First-principles data

ScNi9Al2 (P4/mmm, #123) by r²SCAN → unscreened free-carrier plasma energy ħω_p 3.30 eV, lowest of the three principal unscreened plasma energies 2.81 eV, lowest plasmon energy 15.98 eV, plasmonic quality factor −ε_1/ε_2 at 633 nm 0.31, solar-weighted absorptance of an optically thick sample 37 %, daylight transmittance of a 10 nm film 19 %
Li4AgAl (Immm, #71) by r²SCAN → unscreened free-carrier plasma energy ħω_p 5.52 eV, lowest of the three principal unscreened plasma energies 4.24 eV, lowest plasmon energy 9.79 eV, plasmonic quality factor −ε_1/ε_2 at 633 nm 1.5, solar-weighted absorptance of an optically thick sample 24 %, daylight transmittance of a 10 nm film 45 %
Hf4InN (P2/m, #10) by r²SCAN → unscreened free-carrier plasma energy ħω_p 2.24 eV, lowest of the three principal unscreened plasma energies 1.77 eV, lowest plasmon energy 16.43 eV, solar-weighted absorptance of an optically thick sample 45 %, daylight transmittance of a 10 nm film 25 %, width of the energy range where the principal components of Re ε differ in sign 0.00 eV
ZnPt3O8 (R-3m) by r2SCAN+rVV10 → unscreened free-carrier plasma energy ħω_p 1.82 eV, lowest of the three principal unscreened plasma energies 0.98 eV, lowest plasmon energy 9.87 eV, solar-weighted absorptance of an optically thick sample 77 %, daylight transmittance of a 10 nm film 75 %, width of the energy range where the principal components of Re ε differ in sign 0.00 eV